palmierite-type barium orthovanadate, Ir_V, 1 in 8 by DFT-HSE06 => calculated energy separation between the highest filled and lowest empty states 2.959 eV
KTl (space group Cmce), neutral Tl vacancy (10-fold site), 24-atom cell by DFT-HSE06 => calculated energy separation between the highest filled and lowest empty states 0.000 eV